First-principles data

Compound & Symmetry & Case & Theory & Remark & Result \\
\hline
Mn6GaGe & P-6m2 & - & r2SCAN & - & magnetic moment 2.63 μB per atom \\
SrGeP2O8 & C2/m & (001)-plane biaxial strain: +2.4%, cell clamped out of plane & PBEsol & - & median energy of the optical transitions 11.18 eV; energy relative to the unstrained cell 10.07 meV/atom; mean in-plane stress, positive in tension 5.751 GPa \\
La2Si2O7 & P2_1 & - & HSE06 & - & theoretical band gap 5.14 eV \\
Na2BiSbO4 & C2 & - & HSE06 & - & theoretical smallest direct gap 2.027 eV; hole mass (harmonic mean over directions) 1.129 m_e \\
CaLaIrNi & Amm2 & - & HLE17 & - & theoretical band gap 0.00 eV \\
LaYO2Te & I4mm & - & r2SCANh & - & theoretical band gap 2.48 eV \\
MoNi4 & I4/m & +1.5% [110] uniaxial strain & PET-OMat-S (machine-learned potential) & - & energy relative to the unstrained cell 1.572 meV/atom; uniaxial stress, positive in tension 2.939 GPa \\
AgAs2BiSe6 & - & 2D sheet, at the lattice parameters of AgP2BiSe6 & LDA & doubtful & ionization energy 5.77 eV \\